DFT results

With rVV10, we obtain for Ga4Te3S (Cm) an orientationally averaged effective hole mass (harmonic average) of 0.331 m_0, a G_VRH of 15.82 GPa, an aggregate Young's modulus Y (VRH) of 39.68 GPa, a maximum phonon frequency at Γ (simulation cell) of 280.3 1/cm and a Poisson's ratio from the Hill-averaged bulk and shear moduli of 0.255. With vdW-DF-cx, we obtain for a two-dimensional crystal of monoclinic WMoSTe3 (Cm, #8) (1 layer) (remark: doubtful) an electron affinity of 4.15 eV. With GGA-PBE, we obtain for orthorhombic MgZnO2(100) surface (Pmn2_1, #31) (9.8 Å film) an ionization energy of 5.71 eV. With revPBE, we obtain for a neutral Hf vacancy in Cs2HfI6 (Fm-3m) (36-atom cell) a theoretical largest energy gap near the Fermi level of 0.752 eV and a theoretical energy separation between the highest filled and lowest empty states of 0.282 eV.